Calculated properties

| formula | space group | method | remark | result |
|---|---|---|---|---|
| CsSbH2Cl8 | P-1 | r2SCAN+rVV10 | - | energy separation between the two highest valence bands 0.04 eV |
| La2MgSn | P4/mmm | r2SCAN | metallic, and in good metals electrons carry most of the heat | bulk/shear modulus ratio 1.88; longitudinal speed of sound 3.69 km s⁻¹; transverse wave speed cT 2.06 km s⁻¹; average speed of sound 2.29 km s⁻¹; Debye temp. 218 K; lower limit of lattice thermal conductivity 0.44 W/(m K) |